Computed values

| Crystal | Space group | Functional | Shear modulus [GPa] | Young modulus [GPa] | Poisson's ratio ν | Calculated density [g/cc] | B [GPa] | Elastic anisotropy (universal index) |
|---|---|---|---|---|---|---|---|---|
| Sc3Pd2Si3 (scandium palladium silicide) | Cmcm, No. 63 | r²SCAN | 65.3 | 167 | 0.28 | 5.27 | 126 | 0.35 |
| Nb4SnB2S | P-6m2, No. 187 | r²SCAN | 104 | 259 | 0.25 | 7.36 | 171 | 0.26 |
| La3PtAg2In3 | P-62m | r²SCAN | 27.5 | 73.0 | 0.33 | 8.54 | 69.7 | 0.34 |
| SrAg2MgF6 | P21/c | r²SCAN | 21.6 | 59.2 | 0.37 | 5.12 | 74.1 | 0.81 |